Simulation summary

crystal; symmetry; theory; result; experiment
hexagonal KLi₂Pd₃; P6/mmm, no. 191; r2SCAN; "ρ_calc 5.75 g cm⁻³; formation energy with respect to competing phases 88 meV/atom; cohesive energy 2.95 eV atom⁻¹; electronic density of states at the Fermi level N(EF) 0.23 per eV per atom"; -
Nb2C; P-3m1; r2SCAN; "ρ_calc 7.75 g cm⁻³; formation energy with respect to competing phases 11 meV/atom; cohesive energy 7.41 eV atom⁻¹; electronic density of states at the Fermi level N(EF) 0.27 per eV per atom"; "density 7.86 g/cm³ (Mo2C type, pycnometer); Nb2C (hexagonal, P63/mmc): cohesive energy 8.1 eV per atom (atomization energy from thermochemical data at 298 K)"
TlSbSe2; R3m; r²SCAN+rVV10; "ρ_calc 7.07 g cm⁻³; formation energy with respect to competing phases 17 meV/atom; cohesive energy 3.01 eV atom⁻¹"; -
hexagonal PtBeZn; P6₃/mmc, no. 194; r2SCAN; "ρ_calc 12.06 g cm⁻³; formation energy with respect to competing phases 107 meV/atom; cohesive energy 4.13 eV atom⁻¹; electronic density of states at the Fermi level N(EF) 0.29 per eV per atom"; -
tetragonal Ba₂CuN₂; I4/mmm, no. 139; r²SCAN+rVV10; "ρ_calc 5.75 g cm⁻³; formation energy with respect to competing phases 72 meV/atom; cohesive energy 4.16 eV atom⁻¹; electronic density of states at the Fermi level N(EF) 0.29 per eV per atom"; -
hexagonal NaNiAsH; P6̄m2, no. 187; r2SCAN; "ρ_calc 5.17 g cm⁻³; formation energy with respect to competing phases 160 meV/atom; cohesive energy 2.93 eV atom⁻¹; electronic density of states at the Fermi level N(EF) 0.35 per eV per atom"; -
Co3SiP5; Pmn21; PBEsol; "ρ_calc 5.26 g cm⁻³; electronic density of states at the Fermi level N(EF) 0.32 per eV per atom"; -
rhombohedral LiCr₂SbO₆; R3, no. 146; r²SCAN+U; ρ_calc 5.31 g cm⁻³; -
Ta5Se2; I4/mmm; vdW-DF3-opt2; "ρ_calc 13.50 g cm⁻³; formation energy with respect to competing phases 2 meV/atom; electronic density of states at the Fermi level N(EF) 0.65 per eV per atom"; -
cubic KBaSb; F4̄3m, no. 216; r2SCAN; "ρ_calc 3.53 g cm⁻³; formation energy with respect to competing phases 40 meV/atom; cohesive energy 2.79 eV atom⁻¹"; -
UReB2; Pnma; r2SCAN; "ρ_calc 14.75 g cm⁻³; formation energy with respect to competing phases 4 meV/atom; cohesive energy 6.83 eV atom⁻¹; electronic density of states at the Fermi level N(EF) 0.45 per eV per atom"; -
trigonal BaGe₂; P3̄m1, no. 164; r2SCAN; "ρ_calc 5.60 g cm⁻³; formation energy with respect to competing phases 26 meV/atom; cohesive energy 3.87 eV atom⁻¹; electronic density of states at the Fermi level N(EF) 0.10 per eV per atom"; BaGe2 (orthorhombic BaSi2 type, Pnma): density 5.14 g/cm³
hexagonal MoBeB₄; P6̄m2, no. 187; r2SCAN; "ρ_calc 4.95 g cm⁻³; formation energy with respect to competing phases 101 meV/atom; cohesive energy 5.88 eV atom⁻¹; electronic density of states at the Fermi level N(EF) 0.06 per eV per atom"; -
orthorhombic LiAlC; Pnma, no. 62; r2SCAN; "ρ_calc 2.54 g cm⁻³; formation energy with respect to competing phases -60 meV/atom; cohesive energy 4.49 eV atom⁻¹"; -
rhombohedral NbSeBr; R3m, no. 160; r²SCAN+rVV10; "ρ_calc 6.23 g cm⁻³; formation energy with respect to competing phases 40 meV/atom; cohesive energy 4.71 eV atom⁻¹"; -
tetragonal Na₂BeTiS₄; I4̄, no. 82; r2SCAN; "ρ_calc 2.17 g cm⁻³; formation energy with respect to competing phases 87 meV/atom; cohesive energy 4.15 eV atom⁻¹"; -
hexagonal Sr₃HfBi₅; P6₃/mcm, no. 193; r²SCAN+rVV10; "ρ_calc 8.68 g cm⁻³; formation energy with respect to competing phases 44 meV/atom; cohesive energy 3.53 eV atom⁻¹; electronic density of states at the Fermi level N(EF) 0.53 per eV per atom"; -
rhombohedral NaCa₃F₆; R3̄m, no. 166; rev-vdW-DF2; "ρ_calc 2.64 g cm⁻³; formation energy with respect to competing phases 62 meV/atom; electronic density of states at the Fermi level N(EF) 0.06 per eV per atom"; -
Sr2CdAs2; Cmc21; r²SCAN+rVV10; "ρ_calc 5.10 g cm⁻³; formation energy with respect to competing phases -73 meV/atom; cohesive energy 3.42 eV atom⁻¹"; -
rhombohedral Nb₂CI₂; R3̄m, no. 166; r²SCAN+rVV10; "ρ_calc 7.02 g cm⁻³; cohesive energy 5.18 eV atom⁻¹; electronic density of states at the Fermi level N(EF) 0.396 per eV per atom"; -
triclinic VMoO₅(OH); P1, no. 1; r2SCAN; "ρ_calc 3.75 g cm⁻³; cohesive energy 5.31 eV atom⁻¹"; -
tetragonal YTc₂Si₂B; P4/mmm, no. 123; r2SCAN; "ρ_calc 6.41 g cm⁻³; cohesive energy 6.04 eV atom⁻¹; electronic density of states at the Fermi level N(EF) 0.386 per eV per atom"; -
monoclinic Ba₂AgO₃(OH); Cm, no. 8; r2SCAN; "ρ_calc 5.51 g cm⁻³; formation energy with respect to competing phases 82 meV/atom; cohesive energy 4.31 eV atom⁻¹"; -
tetragonal BaMg₂Pb₂; P4/nmm, no. 129; r2SCAN; "ρ_calc 6.52 g cm⁻³; formation energy with respect to competing phases -36 meV/atom; cohesive energy 2.73 eV atom⁻¹; electronic density of states at the Fermi level N(EF) 0.24 per eV per atom"; density 6.5 g/cm³ (CaBe2Ge2 type, measured density)
tetragonal NaFeAs; P4/nmm, no. 129; r2SCAN; "ρ_calc 4.51 g cm⁻³; formation energy with respect to competing phases -63 meV/atom; cohesive energy 3.28 eV atom⁻¹"; -
monoclinic CaSb₂; P2₁/m, no. 11; r2SCAN; "ρ_calc 5.34 g cm⁻³; formation energy with respect to competing phases 10 meV/atom; cohesive energy 3.11 eV atom⁻¹; electronic density of states at the Fermi level N(EF) 0.17 per eV per atom"; -
MgGe2; Cmcm; r2SCAN; "ρ_calc 4.87 g cm⁻³; formation energy with respect to competing phases 287 meV/atom; cohesive energy 3.04 eV atom⁻¹; electronic density of states at the Fermi level N(EF) 0.40 per eV per atom"; -
monoclinic KAsH₂; C2, no. 5; PBEsol; ρ_calc 2.40 g cm⁻³; -
orthorhombic Ge₄Ir₆As₄S₉; Cmc2₁, no. 36; PBEsol; ρ_calc 8.73 g cm⁻³; -
orthorhombic MgTiB₄; Immm, no. 71; r2SCAN; "ρ_calc 3.57 g cm⁻³; formation energy with respect to competing phases 72 meV/atom; cohesive energy 5.76 eV atom⁻¹; electronic density of states at the Fermi level N(EF) 0.24 per eV per atom"; -
hexagonal GaTeCl; P6₃mc, no. 186; r²SCAN+rVV10; "ρ_calc 4.22 g cm⁻³; formation energy with respect to competing phases 32 meV/atom; cohesive energy 3.13 eV atom⁻¹"; GaTeCl (phase not stated): density 4.17 g/cm³
monoclinic NaCu₃Te₂; C2/m, no. 12; r2SCAN; "ρ_calc 5.98 g cm⁻³; formation energy with respect to competing phases 36 meV/atom; cohesive energy 3.20 eV atom⁻¹"; -